First-principles data

4H-SiC(0001), with one H on each top Si atom, surface C atom (bonded to 4 Si; 0.6 Å below the surface's top heavy atom; one of 12 alike) by r2SCAN ΔSCF on r2SCAN+rVV10 geometries → C 1s binding energy (referenced to the vacuum level, calibrated to one measured line) 288.00 eV, XPS chemical shift of C 1s from the substrate component 0.04 eV, initial-state C 1s chemical shift referenced to the substrate signal -0.10 eV, final-state contribution to the C 1s core-level shift relative to the substrate peak 0.14 eV
surface of dried amorphous SiO2, with exposed Si atoms under strain and 1.4 free OH per square nanometre, C atom (bonded to 3 H and C; C-C 1.47 Å) of intact adsorbed acetone, coverage 0.69 per nm² by PBEsol ΔSCF on r2SCAN+rVV10 geometries (remark: its lab check passed, but had no case like this; one small patch, and a learned potential made the glass; the surface is metastable, as it has a lower form; at best metastable, as a reacted form is lower) → C 1s core ionization energy (relative to the vacuum level of the surface with no adsorbate, calibrated using one experimental peak) 291.73 eV
bare (001) surface of C54-TiSi2, C atom (bonded to 3 H and C) of intact adsorbed acetic acid, coverage 0.64 per nm² by PBEsol ΔSCF on r2SCAN+rVV10 geometries (remark: its lab check passed, but had no case like this; the thin slab distorts; the surface is metastable, as it has a lower form) → C 1s binding energy (referenced to the Fermi level, calibrated to one measured line) 285.46 eV
hydroxylated monoclinic HfO2(001), with 7.6 bridging OH per nm², C atom (in C5H7O2; bonded to O and 2 C; one of 2 alike) of reacted acetylacetone (enol) (split into C5H7O2 (on Hf) and H (on O)), coverage 0.95 per nm² by r2SCAN ΔSCF on r2SCAN+rVV10 geometries (remark: its lab check passed, but had no case like this; other products may be lower) → C 1s core ionization energy (relative to the vacuum level of the surface with no adsorbate, calibrated using one experimental peak) 291.86 eV
clean (0001) surface of ruthenium, C atom (bonded to 3 H and C) of intact adsorbed EtCOOH, coverage 0.99 per nm² by r2SCAN ΔSCF on r2SCAN+rVV10 geometries (remark: its lab check passed, but had no case like this; the hole is probably overscreened in this small cell) → C 1s binding energy (referenced to the Fermi level, calibrated to one measured line) 285.49 eV
(110) surface of molybdenum with a 2×1 superstructure of oxygen in threefold hollows at half-monolayer coverage, C atom (bonded to 3 H and N; one of 8 alike) of intact adsorbed Hf(NMe2)4, coverage 0.89 per nm² by PBEsol ΔSCF on r2SCAN+rVV10 geometries (remark: its lab check passed, but had no case like this; partly dissociated, with a bond stretched by over 18%; at best metastable, as a reacted form is lower; the hole is probably overscreened in this small cell; a charge-transfer final state, so the main line may lie higher) → C 1s binding energy (referenced to the Fermi level, calibrated to one measured line) 286.12 eV
bare NiSi(010), in the setting Pnma, whose b is the shortest axis, C atom (bonded to 2 O, and to Si of the surface) of intact adsorbed CO2, coverage 0.89 per nm² by r2SCAN ΔSCF on r2SCAN+rVV10 geometries (remark: its lab check passed, but had no case like this; the thin slab distorts; the surface is metastable, as it has a lower form) → C 1s binding energy (referenced to the Fermi level, calibrated to one measured line) 286.58 eV
Si(100)-2×1 surface saturated with H–Si–Si–OH dimers, all oriented the same way within a row, C atom (in C6H10; bonded to 2 H and 2 C; one of 2 alike) of reacted 3-hexyne (inserted into a surface Si-Si bond), coverage 0.85 per nm² by HSE06 ΔSCF on r2SCAN+rVV10 geometries (remark: other products may be lower) → C 1s core ionization energy (relative to the vacuum level of the surface with no adsorbate, calibrated using one experimental peak) 289.37 eV
a-Al2O3 (7.2 F/nm²), C atom (bonded to H, N and C; one of 2 alike) of intact adsorbed pyridine, coverage 0.90 per nm² by HSE06 ΔSCF on r2SCAN+rVV10 geometries (remark: its lab check passed, but had no case like this; one small patch, and a learned potential made the glass; the surface is metastable, as it has a lower form) → C 1s core ionization energy (relative to the vacuum level of the surface with no adsorbate, calibrated using one experimental peak) 292.79 eV
Ir(111), with a quarter layer of O in fcc hollows (2×2), C atom (bonded to 3 H and Si; C-Si 1.91 Å) of intact adsorbed SiMe3(NHSiMe3), coverage 0.98 per nm² by PBEsol ΔSCF on r2SCAN+rVV10 geometries (remark: its lab check passed, but had no case like this) → C 1s binding energy (referenced to the Fermi level, calibrated to one measured line) 283.01 eV
bare cubic TaN(100), distorted, C atom (bonded to 2 H, C and S) of intact adsorbed EtSH, coverage 0.65 per nm² by PBEsol ΔSCF on r2SCAN+rVV10 geometries (remark: its lab check passed, but had no case like this; the thin slab distorts; the surface is metastable, as it has a lower form; the slab is probably too thin, so it may be 0.4 eV off) → C 1s binding energy (referenced to the Fermi level, calibrated to one measured line) 286.17 eV
bare TiN (100) substrate, C atom (in C4H12NSi; bonded to 3 H and N; one of 2 alike) of the adsorbed product of the step SiMe2(NMe2)2 → SiMe2(NMe2)* + NMe2*, coverage 0.86 per nm² by r2SCAN ΔSCF on r2SCAN+rVV10 geometries (remark: its lab check passed, but had no case like this; the product may have lower forms; the hole is probably overscreened in this small cell) → C 1s binding energy (referenced to the Fermi level, calibrated to one measured line) 286.49 eV